DFT results

Compound	Symmetry	System	Functional	Remark	Result
wurtzite AlN	P6₃mc, no. 186	Si_N center, charge +2, spin 3/2, about C3v symmetry, nucleus: Al with 4 N at 1.86 to 1.90 Å, 4.9 Å from the atom with the most spin, mean of 6 alike	PBEsol on HSE06 geometries	the isotropic part lacks core polarization	isotropic ²⁷Al hyperfine coupling a 2.86 MHz; axial ²⁷Al hyperfine coupling b (A∥ = a + 2b) 0.64 MHz
amorphous InGaZnO4 (cooled at 3 K/ps)	-	Zn atom (bonded to 4 O; 3.97 Å from the defect) at an O vacancy (charge 0; the missing O was bonded to 3 Ga; nearest metals Ga at 1.7 Å, Ga at 1.9 Å, Ga at 2.4 Å, Ga at 2.8 Å and Zn at 3.3 Å)	LAK on r2SCAN geometries	such values missed their lab check; a learned potential made the glass	quadrupole coupling C_Q of ⁶⁷Zn 32.0 MHz
dimerized Si₀.₅Ge₀.₅(100) (2×1) with one Cl adsorbed on every dimer atom	-	recoil ejection of SiCl from the surface, kick along the outward normal to the group SiCl as a whole, which has 1 Si-Si and 2 Si-Ge bonds to the surface and whose Si lies 2.05 Å below the highest atom, 1.22 nm² cell at 0 K, one trajectory after a recoil of 7.958 eV	r2SCAN molecular dynamics	-	greatest force pulling the SiCl back 4.38 eV/Å; rise of the SiCl at the greatest force 1.15 Å; angle of its flight from the normal (as the SiCl comes clear) 20 degrees; kinetic energy of its lateral motion (as the SiCl comes clear) 0.08 eV; kinetic energy of its rotation and vibration (as the SiCl comes clear) 0.07 eV; kinetic energy of the slab (as the SiCl comes clear) 0.71 eV
wurtzite GaN	P63mc	Cr on Ga's site, charge +1, spin 1, about C3v symmetry, nucleus: Ga with 4 N at 1.94 to 1.95 Å, 5.52 Å from the atom with the most spin, mean of 3 alike	r2SCAN on HSE06 geometries	the isotropic part lacks core polarization; in a test radical the isotropic part was over 25% off the all-electron value	isotropic ⁶⁹Ga hyperfine coupling a 1.23 MHz; axial ⁶⁹Ga hyperfine coupling b (A∥ = a + 2b) 0.12 MHz
Si(100)-2×1 fully terminated by H–Si–Si–H dimers	-	reaction Si-H* + ZrCl4 → Si-Cl* + ZrHCl3 (ligand's swap with surface hydrogen), simulation box cross-sectional area: 1.18 nm2	transition-state theory on HSE06-D3(BJ)//r2SCAN+rVV10	not checked against measurements; the products lie above the transition state	log10 of the rate of crossing the barrier in s⁻¹ (from the gas at 1 Torr, per free site, 100 °C) -5.4; log10 of the rate of crossing the barrier in s⁻¹ (from the gas at 1 Torr, per free site, 200 °C) -4.1; log10 of the rate of crossing the barrier in s⁻¹ (from the gas at 1 Torr, per free site, 300 °C) -3.2; log10 of the rate of crossing the barrier in s⁻¹ (from the gas at 1 Torr, per free site, 400 °C) -2.6; log10 of the rate constant of crossing the barrier in s⁻¹ (from the adsorbed state, 100 °C) -2.4; log10 of the rate constant of crossing the barrier in s⁻¹ (from the adsorbed state, 200 °C) 0.7
dehydrated amorphous SiO₂ with 1.4 free OH groups per nm² and strained, exposed Si atoms	-	reaction Mo(CO)6 → MoC6O6* (in which the surface's Si-O bond parts), 1.45 nm² of surface per supercell	rev-vdW-DF2//r2SCAN+rVV10	r2SCAN+rVV10 missed its lab check on barriers; one patch of a glass that a learned potential made; the slab has a lower form	activation barrier (from the adsorbed state) 1.44 eV; transition-state energy (relative to the separated reactants) 0.92 eV
interstitial F at the Σ3 (111)[1-10] symmetric tilt grain boundary in CsCl-type NiAl	-	3.52 solute atoms per nm²	r2SCAN	the solute changed the boundary's structure	shortest F-Al distance 1.86 Å; shortest F-Ni distance 2.08 Å; Bader charge of the F solute -1.01 e; expansion normal to the boundary, relative to the clean one 0.27 Å
Ru(C2H5)Cp(CO)2 adsorbed on Ru(0001) precovered with 7.5 H per nm²	-	slab area 1.59 × 10⁻¹⁴ cm² per cell	optB88-vdW//rev-vdW-DF2	the same calculation in rev-vdW-DF2 missed its lab check on clean surfaces	adsorption energy (negative if bound) -2.44 eV; change in adsorption energy from the clean surface (positive if weaker) 0.20 eV
CHCHCHCCO* → CHCHCH* + CCO* on Cu(111)	-	-	rev-vdW-DF2	this method missed its lab check	activation barrier from the adsorbed reactant 0.82 eV
hydroxylated m-HfO₂(1̄11) with terminal and bridging OH coverages of 2.3 and 2.3 nm⁻²	-	O atom (in HMoO3; bonded to H and Mo) of the adsorbed product of the step O-MoO2Cl* + H2O → O-MoO2(OH)* + HCl (earlier: MoO2Cl2 binds at O-H and loses Cl as HCl), surface coverage 0.76 nm⁻²	r2SCAN+rVV10	the product may have lower forms	bond length O-H 0.96 Å; bond length O-Mo 1.87 Å; height above the adsorbate-free surface's top heavy atom 2.5 Å
NH₂(ads) on PhEt/Mo(110) (PhEt coverage 1.7 nm⁻²)	-	1.75 nm² cell, PhEt: ethylbenzene	r2SCAN+rVV10//rev-vdW-DF2	the same calculation in rev-vdW-DF2 missed its lab check on clean surfaces; the search may have missed a lower arrangement of the layer; the clean surface's cell may differ in width	change in adsorption energy from the clean surface (positive if weaker) 0.12 eV
an antiparallel bilayer of HfSe2 sliding from AbC AcB to AbC BaC stacking	-	at -2% biaxial strain, sites lettered from the bottom, anions in capitals	rev-vdW-DF2	not checked against measurements; rough, as the gap is nearly or fully closed; sensitive to the choice of valence shells	interlayer binding energy 19.49 meV/Å²; sliding barrier 12.69 meV per unit cell; sliding barrier per area 1.094 meV/Å²; peak interlayer shear stress 259 MPa
(0001) surface of β-Si₃N₄ bearing 6.0 NH₂ and 6.0 NH per square nanometer	-	loss peak (mostly the N-H stretch of weakly hydrogen-bonded NH bonded to two Si) in the infrared difference spectrum (after less before, reacting groups only, field normal to the surface, 20 cm-1 line width) of the step N-H* + SiMe3Cl → N-SiMe2Cl* + CH4, computational cell 1.5 nm² in area	r2SCAN+rVV10	not checked against measurements; the product may have lower forms	infrared intensity lost (per cell, as that of one line of the same height) 11 km/mol
cassiterite (SnO₂)	-	H_O center	HSE06	a further charge may be stable; this method missed its lab check	highest stable charge 1 e; lowest stable charge 0.00 e
amorphous Ta₂O₅ with 4.7×10¹⁴ OH/cm²	-	reaction Mo(C6H6)2 → Mo(C6H6)* + C6H6, 1.27 nm² of surface per supercell	r2SCAN+rVV10	a structure isn't fully relaxed; one patch of a glass that a learned potential made; the slab has a lower form	length of the new Mo-O bond in the product 2.09 Å
bare Al(110) following chlorine adsorption, 13.3 × 10¹⁴ cm⁻² Cl added	-	removal of one surface atom as AlCl(g), periodic surface cell, 0.90 nm² in area	r2SCAN+rVV10	not checked against measurements; a rebuilt layer, which a real surface needn't reach; an upper bound	removal energy (at the easiest site found, with any ligands taken from the surface) 2.74 eV